Computed values

| crystal | symmetry | system | measured | functional | remark | net spin moment [Bohr magnetons per atom] |
|---|---|---|---|---|---|---|
| CrScNa2O4 | P2/m, No. 10 | - | - | SCAN+rVV10 | - | 0.38 |
| ZnMnF4 | P2_12_12, No. 18 | - | - | DFT (r2SCAN) | - | 0.83 |
| Mn2Ti | Fd-3m, No. 227 | tetrahedral spin order | - | DFT-LDA | - | 0.00 |
| CuAu3Re | C2/c, No. 15 | ε_biax = -3% in the (100) plane | - | HSE12s | doubtful: the cells may differ in a second way, such as a distortion that only some of them made, so their differences needn't come from the stated change | 0.54 |
| VAu4 | C2/m | - | VAu4 (I4/m): saturation moment per atom = 0.2 μB (approximate, one of several experimental values) | DFT (r2SCAN) | - | 0.00 |
| Fe2RuSr3Se9 | P-3m1, No. 164 | - | - | SCAN+rVV10 | - | 0.69 |
| CoCrS2Br2 | - | sheet | - | DFT (r2SCAN) | - | 0.50 |
| Fe2UP2 | P4/nmm, No. 129 | ε_biax = +1.5% in the (001) plane, all other strains zero | - | DFT (PBEsol) | - | 0.05 |
| LaMnNP | P4/nmm | +3% biaxial strain in the (001) plane | - | hybrid DFT (HSE06) | - | 0.45 |
| cubic double perovskite strontium nickel tungstate | - | - | - | DFT (PBEsol) | - | 0.20 |
| KNp2Se6 | Immm | - | - | DFT-LDA | - | 0.69 |
| HgMnTe2 | P3m1 | - | - | LDA+SOC | not the ground state | 1.22 |
| HgCrO2 | R-3m, No. 166 | 90° spin-spiral state | - | DFT (PBEsol) | - | 0.00 |
| CuIrCoTi | P4_222, No. 93 | - | - | N12 | - | 0.11 |
| RuTi3 | Fm-3m, No. 225 | pressurized to 10 GPa | - | BEEF-vdW | - | 0.37 |
| Al6Cu3Ni2Co | Pm, No. 6 | - | - | DFT-LDA | - | 0.00 |